DFT results

third intermediate in the aqueous cleavage of the Zr-O bond of ZrF3-OSi(OH)3 (a cluster model of a silicate of Zr) by HF2⁻, 3 further explicit waters, etchant at 1 mol/L, a path on which the metal first binds the new group; at this point: with the bond whole and a new group other than water on the metal
functional: ωB97M-V/SMD//B3LYP-D4
Zr–O(leaving group) Wiberg bond index: 0.31
intrinsic atomic orbital partial charge on the central zirconium atom: 1.90 e
net atomic charge of the leaving O from IAO population analysis: -0.88 e

the gas-phase dissociation LaH(iPr)2⁻ (rearranged) → LaH(iPr)⁻ (rearranged) + iPr
functional: ωB97M-V//ωB97X-D3(BJ)
remark: not checked against measurements
0 K dissociation energy: 2.29 eV

HfZrO4 (Pc), Sr on Hf's site, polar orthorhombic phase, Hf and Zr in alternate (001) planes, charge -1, spin 1/2, about C1 symmetry, nucleus: O with 1 O at 2.08 Å, 2 Zr at 2.19 to 2.35 Å and 2 Hf at 2.20 to 2.25 Å, 2.08 Å from the atom with the most spin
functional: hybrid DFT (HSE06)
remark: this charge is never the stable one
oxygen-17 hyperfine interaction tensor eigenvalue closest to zero: -16.4 MHz
¹⁷O principal hyperfine coupling constant (middle by magnitude): -16.8 MHz
largest-magnitude principal value of the ¹⁷O hyperfine tensor: -193 MHz
core spin-polarisation contribution to A_iso(¹⁷O): 50.2 MHz

H elimination from adsorbed SiH2Cl2 to adsorbed SiHCl2 on Si-terminated IrSi(011) (lattice axes b < a < c) carrying 8.9 Cl/nm², surface cell area 1.57 nm²
functional: RPBE//rev-vdW-DF2
remark: the reactant is unbound in this method, so this means little
reaction barrier measured from the adsorbed reactant: 1.94 eV

amorphous mixed oxide of indium, gallium and zinc in the atomic proportions 10:1:1, O atom (bonded to 3 In and 1 Zn at 2.02 to 2.16 Å), quenched, defect-free, sample ID 6
functional: r2SCAN with semicore states
remark: such values missed their lab check; a learned potential made the glass; the sign means little, as η is near 1
oxygen-17 quadrupolar coupling C_Q: -1.18 MHz

H-terminated Si(111) (one H per surface Si atom), reaction Si-H* + Ta(NMe2)5 → Si-Ta(NMe2)4* + HNMe2 (ligand exchange on a hydrogen-ended surface), 1.15 nm² supercell
functional: HSE06-D3(BJ)//r2SCAN+rVV10
remark: not checked against measurements; a higher saddle may lie on the way
barrier height ΔE‡ referenced to the adsorbed reactant state: 1.07 eV
relative energy of the TS (separated reactants = 0): 0.31 eV
backward barrier, taken as the largest minimum-to-saddle rise: 0.60 eV
overall activation energy (maximum energy increase from any state to any later state, including desorption): 1.07 eV

reaction Ru(Me-amd)2(CO)2* → Ru(Me-amd)2(CO)* + CO* on Al/Ru-terminated RuAl(110), Me-amd: N,N'-dimethylacetamidinate
functional: r2SCAN+rVV10//rev-vdW-DF2
remark: this method puts whole depositions too far uphill; the slab's lower magnetic state isn't used
Δ_rE for separately adsorbed species: -0.70 eV

2H-aluminium nitride, zinc substitutional on aluminum, charge 0, spin 1/2, about C3v symmetry, nucleus: Al with 4 N at 1.85 to 1.91 Å, 3.76 Å from the atom with the most spin, mean of 6 alike
functional: PBEsol on HSE06 geometries
e²qQ/h of ²⁷Al: -3.13 MHz
spin density integrated over the atom's Voronoi cell: 0.000 electrons